DFT results

An arsenic atom occupying an aluminum lattice site (As_{Al}) in sapphire (aluminum oxide) (charge +1, spin 1/2, about C3 symmetry, nucleus: Al with 6 O at 1.83 to 2.02 Å, 2.73 Å from the atom with the most spin) was studied in HSE (remark: this charge is never the stable one; the isotropic part lacks core polarization), where its isotropic ²⁷Al hyperfine coupling a equals -2.74 MHz and its axial ²⁷Al hyperfine coupling b (A∥ = a + 2b) equals 0.55 MHz.